[rev-vdW-DF2] tetragonal In2AsBi in P4mm, #99, 2D sheet, layer count 3: cleavage energy = 0.69 J/m²